First-principles data

CF2 adsorbed on GaN(0001), F-terminated at θ = 3/4 with respect to top Ga, adsorbed as the whole molecule, 0.95 per square nanometre / RPBE-D3//r2SCAN+rVV10 (remark: not checked against measurements; the slab has an unscreened polarization field; a bond of the surface opens) / E_slab+ads − E_slab − E_ads,free: -1.07 eV
α-quartz SiO2(10-10) with 7.6 vicinal silanols per nm², etch step (*O)2Si(OH)2 + H2O(g) → (*O)Si(OH)3 + *OH (H2O breaking the Si-O back bond; once the site has reacted with 1 H2O), 1.31 nm² cell / r2SCAN+rVV10 / equilibrium length of the product's new Si-O bond: 1.61 angstrom / equilibrium length of the product's new O-H bond: 0.98 angstrom
rhombohedral lanthanum aluminum oxide [R-3c], Sb_{Al}, spin-polarized, total moment 1 μB at charge state +1 and 0 μB at charge state 0 / r2SCAN meta-GGA (remark: one charge is never the lowest (negative U); from an extrapolated curve; such barriers missed their lab check, and real ones can be far lower) / activation barrier for capture of an electron at charge +1, Marcus model: 0.02 eV / Marcus activation energy for hole capture by the defect in charge state 0: 0.36 eV
non-crystalline La2O3, reaction La-O + H2 → La-H + H-O of one molecule with one La-O bond, one La–O bond (2.44 Å, chosen for a low saddle-point energy), La under attack 6-fold coordinated by O, leaving O 4-fold by La at 90°, 119° and 137° to the bond / r2SCAN+rVV10 (remark: a learned potential made the glass; other bonds change too; the attacked bond doesn't fully break) / ZPVE contribution to the reaction energy ΔEr (w.r.t. the gas-phase reactant and guest-free glass): 0.18 eV
non-crystalline Ga-Zn oxide of metal composition Ga:Zn = 1:5, Zn atom (bonded to 4 O; 2.29 Å from the defect) at interstitial H (charge -1; as a hydroxyl; nearest metals Zn at 2.3 Å, Zn at 2.3 Å, Zn at 2.4 Å, Zn at 2.6 Å and Zn at 2.9 Å) / r2SCAN meta-GGA (remark: not checked against measurements; a learned potential made the glass; it may ionize in a larger cell; metals trap two of the electrons, and in HSE06 such forms are almost never as stable as charge +1; includes a lasting rearrangement of the glass; without the cell's charged background, about 0.2 eV higher per unit of positive charge; with the core hole its sign may differ) / initial-state chemical shift of the Zn 1s binding energy from its mean in the defect-free film: -0.19 eV / initial-state contribution to the Zn 1s binding energy shift, referenced to the same atom with no defect present: 0.14 eV
chlorine substituting for oxygen in amorphous gallium zinc oxide with Ga:Zn = 2:1, nearest neighbors of the original O atom: Ga (1.94 Å), Zn (1.97 Å), Zn (1.98 Å), Ga (2.13 Å) / DD-PBE0 (remark: a learned potential made the glass; not checked against measurements; one site in one model) / ΔE for filling V_O with ½Cl2 (q = 0 → +1, EF = E_CBM, negative if favorable): -1.32 eV / ΔE for filling V_O with ½Cl2 (q = +2 → +1, EF = E_CBM, negative if favorable): -3.14 eV
fragmentation of surface-bound Ta(CH3)3Cl2 into Ta(CH3)2Cl2 and CH3 adsorbates on Al-terminated Al3Ta(110) after preadsorption of 17.9 × 10¹⁴ Ta atoms/cm², surface cell area 1.4 nm² / harmonic transition-state theory on rev-vdW-DF2 (remark: this method missed its lab check on clean surfaces' barriers; may be too fast, as any rise to the separated fragments isn't counted; DFT didn't follow the whole path; further bonds break past the saddle) / log10 of the fraction of gas-phase collisions with the surface that lead to reaction at 300 °C: 0.0
antipolar Pbca phase of HfO2 with 12.5% Ce substitution on the cation sublattice, epitaxial constraint: polar phase (001), biaxial strain +2%, orientation of lowest energy for this phase, 1 SQS, Hf28Ce4O64 / HSE06 on r2SCAN+rVV10 geometries (remark: not checked against measurements) / E_HOMO − E_HOMO(polar Pca2_1 film), anion-aligned: -0.09 eV / conduction band minimum relative to that of the polar Pca21 film (aligned at the anions): 0.03 eV
amorphous In-Ga-Zn-O (In:Ga:Zn = 3:1:1), In atom (with a share of the trapped electrons; neighbours O at 2.18, 2.19, 2.29 and 2.58 Å; nearest metal Zn at 2.72 Å; 2.22 Å from the defect) at an O vacancy holding one H (charge -1; as H on metal; the missing O was bonded to 2 In and 2 Zn; nearest metals Zn at 1.9 Å, In at 2.2 Å, In at 2.3 Å, Zn at 2.3 Å and Zn at 3.0 Å) / r2SCAN ΔSCF (remark: not checked against measurements; a learned potential made the glass; it may ionize in a larger cell; metals trap two of the electrons, and in HSE06 such forms are almost never as stable as charge +1; without the cell's charged background, about 0.2 eV higher per unit of positive charge) / In 3d binding energy relative to the average for indium in the defect-free film: -0.66 eV
OsAl [Pm-3m], Cu on Al's site / PBEsol on r2SCAN geometries (remark: not checked against measurements) / Cu impurity formation energy, referenced to bulk Cu and bulk Al: 2.00 eV
interstitially incorporated Ir in amorphous SrTiO3, q = 0, ensemble mean over amorphous models, lowest-energy site in each / r2SCAN+rVV10 on r2SCAN geometries (remark: not checked against measurements; a learned potential made the glass) / solution energy with respect to elemental bulk Ir: 3.28 eV / solution energy relative to a free Ir atom: -4.29 eV
AlSb (F-43m) with Se on 6.25% of the Sb sites (1.1×10²¹ cm⁻³), periodic array of neutral dopants, at the undoped r2SCAN+rVV10 lattice, no spin-orbit coupling / LAK on r2SCAN geometries (remark: not checked against measurements; the mass is rough, as the band is strongly mixed) / v_doped/v_undoped (band velocity at the Fermi surface, supercell folding corrected): 0.92